Calculated properties

In₆Cd₄Sb₁₂Te in I4̄3m, cubic, temperature: 300, bands: hse06, carriers: electrons, doping: 19
functional: phonons at Γ and the response to a field (r2SCAN)
static permittivity, as AMSET was given it: 12.7
polar phonon's effective energy: 19 meV

NiSrC₂ in P4₁, tetragonal, temperature: 600, bands: hse06, carriers: electrons, doping: 19
functional: phonons at Γ and the response to a field (r2SCAN)
static permittivity, as AMSET was given it: 15.3
polar phonon's effective energy: 28 meV

MgCu₂GeTe₄ in I4̄2m, tetragonal, temperature: 900, bands: hse06, carriers: holes, doping: 19
functional: phonons at Γ and the response to a field (r2SCAN)
static permittivity, as AMSET was given it: 14.2
polar phonon's effective energy: 28 meV

GaRa₃N₃ in Pnma, orthorhombic, temperature: 900, bands: hse06, carriers: electrons, doping: 19
functional: phonons at Γ and the response to a field (r2SCAN)
static permittivity, as AMSET was given it: 18.5
polar phonon's effective energy: 32 meV

Nb3Sb2Te5 in I-43m, temperature: 600, bands: hse06, carriers: holes, doping: 19
functional: phonons at Γ and the response to a field (r2SCAN+rVV10)
static permittivity, as AMSET was given it: 24.1
polar phonon's effective energy: 22 meV

AlGaAuCuTe₄ in I4̄, tetragonal, temperature: 900, bands: hse06, carriers: holes, doping: 19
functional: phonons at Γ and the response to a field (r2SCAN)
static permittivity, as AMSET was given it: 13.7
polar phonon's effective energy: 19 meV

lanthanum phosphide (LaP) in P6₃/mmc, hexagonal
functional: phonons at Γ and the response to a field (r2SCAN)
static permittivity, as AMSET was given it: 50.5
polar phonon's effective energy: 34 meV

RhPTe in P2₁3, cubic, temperature: 600, bands: hse06, carriers: electrons, doping: 21
functional: phonons at Γ and the response to a field (r2SCAN)
static permittivity, as AMSET was given it: 24.6
polar phonon's effective energy: 34 meV

osmium diantimonide (OsSb₂) in Pnnm, orthorhombic, temperature: 300, bands: hse06, carriers: electrons, doping: 19
functional: phonons at Γ and the response to a field (r2SCAN)
static permittivity, as AMSET was given it: 30.0
polar phonon's effective energy: 26 meV

CuAg₃Si₂Te₆ in P1, triclinic, temperature: 300, bands: hse06, carriers: holes, doping: 19
functional: phonons at Γ and the response to a field (r2SCAN+rVV10)
static permittivity, as AMSET was given it: 13.7
polar phonon's effective energy: 18 meV

copper indium telluride (CuInTe₂) in I4̄2d, tetragonal, temperature: 300, bands: hse06, carriers: holes, doping: 19
functional: phonons at Γ and the response to a field (r2SCAN+rVV10)
static permittivity, as AMSET was given it: 14.0
polar phonon's effective energy: 20 meV

NaBaBi in P-62m
functional: phonons at Γ and the response to a field (r2SCAN+rVV10)
static permittivity, as AMSET was given it: 16.9
polar phonon's effective energy: 14 meV

HgLi₂SiTe₄ in I4̄2m, tetragonal, temperature: 600, bands: hse06, carriers: electrons, doping: 19
functional: phonons at Γ and the response to a field (r2SCAN+rVV10)
static permittivity, as AMSET was given it: 12.2
polar phonon's effective energy: 12 meV

BiAlNaSb₃ in Pnma, orthorhombic, temperature: 600, bands: hse06, carriers: holes, doping: 19
functional: phonons at Γ and the response to a field (r2SCAN+rVV10)
static permittivity, as AMSET was given it: 19.2
polar phonon's effective energy: 14 meV

TeSe2 in C2
functional: phonons at Γ and the response to a field (r2SCAN+rVV10)
static permittivity, as AMSET was given it: 19.8
polar phonon's effective energy: 17 meV

Ga₂Cu₂Se₃S in C2, monoclinic
functional: phonons at Γ and the response to a field (r2SCAN)
static permittivity, as AMSET was given it: 11.3
polar phonon's effective energy: 32 meV

InY₃Se₆ in Cmc2₁, orthorhombic
functional: phonons at Γ and the response to a field (r2SCAN+rVV10)
static permittivity, as AMSET was given it: 13.7
polar phonon's effective energy: 27 meV

Sn₇BaS₈ in Cm, monoclinic, temperature: 600, bands: hse06, carriers: holes, doping: 19
functional: phonons at Γ and the response to a field (r2SCAN+rVV10)
static permittivity, as AMSET was given it: 23.7
polar phonon's effective energy: 28 meV

Ir₂TiHfLi₂GeSi in R3m, rhombohedral, temperature: 900, bands: hse06, carriers: holes, doping: 19
functional: phonons at Γ and the response to a field (r2SCAN)
static permittivity, as AMSET was given it: 28.0
polar phonon's effective energy: 30 meV

BaTa2Se4 in Pbcm, temperature: 600, bands: hse06, carriers: holes, doping: 19
functional: phonons at Γ and the response to a field (r2SCAN)
static permittivity, as AMSET was given it: 15.0
polar phonon's effective energy: 14 meV

CoNbGe in F4̄3m, cubic, temperature: 300, bands: hse06, carriers: holes, doping: 19
functional: phonons at Γ and the response to a field (r2SCAN)
static permittivity, as AMSET was given it: 31.9
polar phonon's effective energy: 43 meV

Zn₂GeSiAs₄ in I4̄, tetragonal, temperature: 300, bands: hse06, carriers: electrons, doping: 19
functional: phonons at Γ and the response to a field (r2SCAN)
static permittivity, as AMSET was given it: 13.7
polar phonon's effective energy: 33 meV

WYRaRbO₆ in F4̄3m, cubic, temperature: 900, bands: hse06, carriers: electrons, doping: 19
functional: phonons at Γ and the response to a field (r2SCAN)
static permittivity, as AMSET was given it: 32.2
polar phonon's effective energy: 69 meV

ZnCd₂Hg₂Te₅ in I4̄m2, tetragonal
functional: phonons at Γ and the response to a field (r2SCAN+rVV10)
static permittivity, as AMSET was given it: 14.7
polar phonon's effective energy: 15 meV